First-principles data

When Ba6Sr8Ca (R-3) is calculated with r2SCAN meta-GGA, the rate of change of the band gap with pressure is 12.0 meV/GPa, the computed V(dE_g/dV) is -0.12 eV, the computed direct-gap volume deformation potential aV is 0.27 eV, the logarithmic volume derivative of the magnetic moment is 0.11 and the bulk modulus of elasticity is 10.0 GPa.